InAlN₂ (I4̄2d), Ge_In defect, +1.2% biaxial strain in the (001) plane (indexed on the ordered cell), 1 in 8 / DFT (PBEsol) / substitution energy 0.79 eV
InAlNSb (R3m), Se_Sb defect, 1 of 7 replaced / DFT (PBEsol) / substitution energy -1.58 eV
Ga4PN3 (P-43m), Sb substituting for N, 1 in 12 / MACE-MPA-0 (machine-learned potential) / substitution energy 1.82 eV
C1b MnCoSb, Cu_Co defect, 1 of 8 replaced / DFT (PBEsol) (remark: doubtful: it includes the strain energy of another functional's geometry) / substitution energy 0.42 eV
pyrite-type OsS2 (Pa-3), Cl substituting for S, 1 in 32 / PW91 (remark: doubtful: it includes the strain energy of another functional's geometry) / substitution energy 1.21 eV
TiMoS₄ (P6̄m2), As_S defect (next to 3 Mo), 1 of 16 replaced / MACE-MPA-0 (machine-learned potential) (remark: doubtful: it includes the strain energy of another functional's geometry) / substitution energy 1.29 eV
cobalt triphosphide (Im3̄), Ru_Co defect, 1 of 8 replaced / MACE-MPA-0 (machine-learned potential) / substitution energy 0.15 eV
V₆FeNi (Pm3̄), Cr_Fe defect, 1 of 4 replaced / SevenNet-0 (machine-learned potential) / substitution energy 0.23 eV
WCrS2Se2 (P3m1), Sb substituting for S (next to 3 Cr), under -2% of biaxial strain in the (0001) plane, 1 in 8 / DFT-LDA (remark: doubtful: it includes the strain energy of another functional's geometry) / substitution energy 2.23 eV
Ta₆NiZn (Pm3̄), Mg_Zn defect, 1 of 4 replaced / optB88-vdW (remark: doubtful: it includes the strain energy of another functional's geometry) / substitution energy 1.07 eV
body-centered cubic molybdenum, Re_Mo defect, 1 of 32 replaced / PET-MAD-S 1.6 (machine-learned potential) / substitution energy 0.14 eV
AuAg₄In₃ (P6̄m2), Cd_In defect (next to 12 In), 1 of 12 replaced / MACE-MPA-0 (machine-learned potential) / substitution energy -0.06 eV
Ru₄GeSi₃ (R3), B_Si defect, 1 of 12 replaced / DFT (PBEsol) / substitution energy 1.90 eV
Th₂Ga (I4/mcm), Zn_Ga defect, 1 of 8 replaced / DFT (r2SCAN) / substitution energy 0.80 eV
ZrNb₃C₄ (R3̄m), Hf_Nb defect (site 2 of 2), 1 of 12 replaced / DFT (PBE) / substitution energy -0.89 eV
TiWSi₄ (F222), Zr_Ti defect, 1 of 6 replaced / DFT (PBE) (remark: doubtful: it includes the strain energy of another functional's geometry) / substitution energy 0.35 eV
Sc4AlInN6 (C2), Si substituting for N (site 1 of 3), 1 in 24 / DFT (r2SCAN) (remark: doubtful: it includes the strain energy of another functional's geometry) / substitution energy 7.20 eV
Sc2Ge2Te5 (P-3m1), I substituting for Te (next to 6 Ge), 1 in 20 / DFT-LDA (remark: doubtful: it includes the strain energy of another functional's geometry) / substitution energy 0.48 eV
InGaAl2SbAs3 (Pm), Te substituting for Sb, 1 in 4 / DFT (PBE) (remark: doubtful: it includes the strain energy of another functional's geometry) / substitution energy -0.14 eV
In3Al2P2As3 (Cm), Pb substituting for In (next to 1 As and 3 P), 1 in 9 / DFT-LDA (remark: doubtful: it includes the strain energy of another functional's geometry) / substitution energy 1.47 eV
orthorhombic perovskite strontium hafnate (Pnma), Zr_Hf defect, 1 of 8 replaced / PET-OMat-S (machine-learned potential) / substitution energy 0.45 eV
pyrite-type zinc diselenide (Pa3̄), As_Se defect, 1 of 16 replaced / DFT (PBEsol) / substitution energy 0.73 eV
zinc-blende ZnSe (F4̄3m), Al_Zn defect, 1 of 16 replaced / DFT-LDA (remark: doubtful: it includes the strain energy of another functional's geometry) / substitution energy 0.99 eV
alpha-ThSi2-type lanthanum disilicide, Ga_Si defect, 1 of 20 replaced / DFT (PBEsol) / substitution energy -0.13 eV
demicheleite-(I) (BiSI) (Pnma), P substituting for S, 1 in 8 / MACE-MPA-0 (machine-learned potential) (remark: doubtful: it includes the strain energy of another functional's geometry) / substitution energy 1.59 eV
cubic aluminum arsenide, Mg_Al defect, 1 of 16 replaced / DFT (r2SCAN) (remark: doubtful) / substitution energy 0.93 eV
BaCuZnAs2 (I-4m2), Sr substituting for Ba, 1 in 5 / DFT (r2SCAN) (remark: doubtful: it includes the strain energy of another functional's geometry) / substitution energy 0.30 eV
K₅CuSb₂ (R3̄m), Sn_Sb defect, +1.2% biaxial strain in the (0001) plane (indexed on the ordered cell), 1 in 8 / DFT-LDA (remark: doubtful: it includes the strain energy of another functional's geometry) / substitution energy 1.50 eV
YNbO4 (P2/c), Mo substituting for Nb, 1 in 4 / optB88-vdW (remark: doubtful: it includes the strain energy of another functional's geometry) / substitution energy 3.15 eV
Sb₄SeTe₅ (P2/m), As_Se defect, 1 of 4 replaced / MACE-MPA-0+D3(BJ) (machine-learned potential) / substitution energy 0.94 eV
Be₃MgO₄ (I4̄2m), Ga_Mg defect, 1 of 8 replaced / DFT (PBE) / substitution energy 4.45 eV
HfZrTiN3 (C2), S substituting for N (site 3 of 3), 1 in 15 / SevenNet-0 (machine-learned potential) / substitution energy 1.70 eV